Mg$_{3}$HgO$_{4}$ in P-6m2 by AM05 → directionally averaged hole effective mass (harmonic mean) 0.488 m_0, VRH shear modulus G 21.36 GPa, E$_{VRH}$ 60.45 GPa, elastic stiffness coefficient c$_{11}$ 142.3 GPa, elastic stiffness coefficient c$_{12}$ 132.3 GPa
Mg$_{6}$SnO$_{8}$ in Fm-3m by LC-ωPBE → calculated direct gap E$_{g}$,dir 11.15 eV
Zr$_{2}$MoPt in Fm-3m by r²SCAN → average volume per atom 18.3 Å³ per atom
Ta$_{3}$Ge$_{2}$Sn in P3m1 by PET-OMat-S (machine-learned potential) (remark: doubtful: the cell is unstable against strain in DFT) → elastic stiffness coefficient c$_{11}$ 105.4 GPa, elastic stiffness coefficient c$_{12}$ 133.2 GPa, elastic stiffness coefficient c$_{13}$ 47.30 GPa, elastic stiffness coefficient c$_{33}$ 99.05 GPa, elastic stiffness coefficient c$_{44}$ 11.39 GPa
B$_{4}$PAs$_{2}$Sb in Pmm2, biaxially strained by +1% in the (100) plane, cell otherwise fixed by SCAN+rVV10 → calculated direct gap E$_{g}$,dir 0.863 eV
V3Ni in Pm-3n by AM05 → DOS near E$_{F}$ (about ±0.2 eV) 1.489 states/eV per atom
BaMgAg$_{2}$Te$_{2}$F$_{2}$ in P4mm by GGA-PBEsol (remark: doubtful: the gap is so narrow that the bands may be inverted) → effective mass of electrons 0.06 m_0
HfTaPd$_{10}$ in C2/m by r²SCAN (remark: without LO-TO splitting) → highest-frequency Γ mode without LO–TO splitting 220 cm-1